| Compound | Space group | Case | Theory | Result |
|---|---|---|---|---|
| ordered Ge0.5Si0.5O2 | #65 | N substitutional on O (next to 1 Ge and 2 Si), 25% N doping, +1% biaxial strain in the (001) plane ({001} in the parent tetragonal cell) | LDA | net magnetic moment of the simulation cell (spin only) 0.919 μB; largest local spin magnetic moment μ_spin 0.519 μB |
| PtNiSi2 | Pmn21 | (100) surface, 7.0 Å film | LDA | surface energy σ 2.14 J/m2 |